When HgHfTiAg (space group Cmm2) is calculated with DFT-PBEsol, the lattice constant a is 4.399 Å, the lattice constant b is 4.388 Å, the lattice constant c is 7.747 Å, the density is 11.88 g/cm³, the mean distance to the nearest neighbour is 2.911 Å and the mean distance from Hg to its 12 nearest neighbours is 2.977 Å. When Te-site P (P_Te) (site 3 of 4) in MgZn₆S₃Te₄ (space group Cm) (1 out of 12) is calculated with DFT-r2SCAN, the lattice constant a is 17.99 Å, the lattice constant b is 4.065 Å, the lattice constant c is 10.11 Å, the mean distance from the doped site to its 4 nearest neighbours is 2.317 Å and the change in volume per atom is -1.855 %. When Pd-site Au (Au_Pd) in Ti₂IrPdCu₂Al₂ (space group P4̄m2) (1 out of 4) is calculated with DFT-r2SCAN, the lattice constant a is 4.304 Å, the lattice constant c is 6.114 Å, the mean distance from the doped site to its 8 nearest neighbours is 2.679 Å and the change in volume per atom is 0.633 %. We ran DFT-r2SCAN on Ti₅Zn₄Al (space group P4/mmm) and found that its lattice constant a is 2.804 Å, its lattice constant c is 19.77 Å, its density is 5.638 g/cm³, its mean distance to the nearest neighbour is 2.786 Å and its mean distance from Al to its 12 nearest neighbours is 2.844 Å. We ran DFT-PBEsol on vanadium-site Te (Te_V) in zinc metavanadate (space group C2) (1 out of 8) and found that its lattice constant a is 9.947 Å, its lattice constant b is 3.653 Å, its lattice constant c is 6.771 Å, its mean distance from the doped site to its 2 nearest neighbours is 1.873 Å and its change in volume per atom is 2.398 %. We ran DFT-r2SCAN on Ge-site Al (Al_Ge) in K₂MnGeF₆ (space group R3̄) (1 out of 4) and found that its lattice constant a is 6.083 Å, its lattice constant c is 14.19 Å, its mean distance from the doped site to its 6 nearest neighbours is 1.837 Å and its change in volume per atom is -2.211 %. When C-site Cl (Cl_C) (4-fold site) in Al₈C₃N₄ (space group R3̄m) (1 out of 12) is calculated with DFT-r2SCAN, the lattice constant a is 3.237 Å, the lattice constant c is 55.23 Å, the mean distance from the doped site to its 4 nearest neighbours is 2.303 Å and the change in volume per atom is 1.245 %. We ran DFT-r2SCAN on Ag substituting for Pb in PbRu2ZrO6 (space group R3) (1 in 4) and found that its lattice constant a is 5.456 Å, its lattice constant c is 14.04 Å, its mean distance from the doped site to its 3 nearest neighbours is 2.247 Å and its change in volume per atom is -1.276 %. We ran DFT-r2SCAN on HfNb₂AlC₂ (space group P6₃/mmc) and found that its lattice constant a is 3.164 Å and its lattice constant c is 19.22 Å. We ran r2SCAN+D3(BJ) on Hf₂TaS₅Te (space group P3m1) and found that its lattice constant a is 3.578 Å and its lattice constant c is 18.22 Å. We ran DFT-r2SCAN on P substituting for Ge (next to 3 Si and 1 Sn) in SnSi5Ge6 (space group P2) (1 in 12) and found that its lattice constant a is 5.659 Å, its lattice constant b is 5.616 Å, its lattice constant c is 8.822 Å, its mean distance from the doped site to its 4 nearest neighbours is 2.407 Å and its change in volume per atom is -1.101 %. When Y₃Ir₇B₂ (space group C2/m) is calculated with DFT-r2SCAN, the lattice constant a is 9.329 Å, the lattice constant b is 5.386 Å and the lattice constant c is 8.114 Å.